Simulation summary

formula & symmetry & functional & result \\
\hline
TiZrTe3 & No. 163 & r2SCAN+rVV10 & net magnetic moment μ 0.00 Bohr magnetons per atom \\
Au16Y15La & No. 225 & DFT-r2SCAN & theoretical bandgap energy 0.00 eV \\